AgAl3 (space group P63/mmc)
functional: SCAN
remark: doubtful: it includes the strain energy of another functional's geometry
formation energy: 0.12 eV/atom

Ta2Nb3Pd (space group Cmmm)
functional: optB88-vdW
remark: doubtful: it includes the strain energy of another functional's geometry
formation energy: -0.08 eV/atom

Co2PdPtNi5 (space group P-1), P-1 ordering, 0% unlike pairs
functional: PBEsol
remark: doubtful: it relaxed to a cell whose proportions differ from the given one's by over 8%
formation energy: 0.00 eV/atom

LaRuC2 (space group Amm2)
functional: PET-OMAD-S (machine-learned potential)
formation energy: -0.13 eV/atom

Hf3SSe3Te2 (space group P3m1)
functional: HSE06+D3(BJ)
remark: doubtful: it includes the strain energy of another functional's geometry
formation energy: -1.38 eV/atom

TiPt2Al4 (space group R-3m)
functional: vdW-DF-C09
remark: doubtful: it includes the strain energy of another functional's geometry
formation energy: -0.80 eV/atom

Sc5RhAu4 (space group P4/mmm)
functional: LAK
remark: doubtful: it includes the strain energy of another functional's geometry
formation energy: -0.81 eV/atom

NiWO4 (space group P2/c)
functional: r2SCAN
remark: not the ground state
formation energy: -1.99 eV/atom
lab value: formation enthalpy -1128 kJ/mol (298 K)